First-principles data

Task: estimate the r²SCAN+rVV10 shifted to the HSE06 gap result for ZrNaKSe3 [#15].
Answer: theoretical onset energy in excess of the band gap Eg 0.28 eV, direct absorption onset at α = 10 μm⁻¹ 2.77 eV, direct-transition absorption coefficient α(589 nm) 0.00 per μm and photovoltaic efficiency limit of a 0.5 μm film from direct optical transitions 11.6 %

Task: estimate the r2SCAN result for SnMgY2N [#123].
Answer: EFG tensor eigenvalue Vzz for Sn -10.1 ×10²¹ V/m², ηQ(Sn) 0.00, EFG tensor eigenvalue Vzz for N 3.52 ×10²¹ V/m², ηQ(N) 0.00, magnitude of the N quadrupole coupling constant 1.74 MHz and frequency of the uppermost N NQR line 1.31 MHz